Calculated properties

We ran r2SCAN+rVV10//rev-vdW-DF2 on the reaction SiH3Cl* → SiH3* + Cl* on Ni-terminated δ-Ni2Si(100) (axes b < a < c) precovered with 5.7 CO per nm² (1.05 nm² cell) (remark: the same calculation in rev-vdW-DF2 missed its lab check on clean surfaces' barriers; the layer rearranges into a higher form than its reference, and a lower one may exist; the barrier may be too high, as the path starts above the reactants' lowest state; no saddle was found on the path) and found that its height of the proposed path's energy maximum above the individually adsorbed products is 0.92 eV.